MACE-MPA-0 (machine-learned potential) run on hexagonal Pd1 Y8 (P-62m) finished: average volume per atom = 30.3 Å³ per atom
PBEsol run on Na2CdGeSe3Te (Cm) finished: average volume per atom = 27.5 Å³ per atom
PET-MAD-S 1.6 (machine-learned potential) run on trigonal As1 Ga3 In3 P5 (P3m1), +2% [1-100] uniaxial strain finished: average volume per atom = 23.6 Å³ per atom
PBEsol run on monoclinic Ba3 Cu4 Sb4 (C2/m), under an applied pressure of 8 GPa finished: average volume per atom = 22.9 Å³ per atom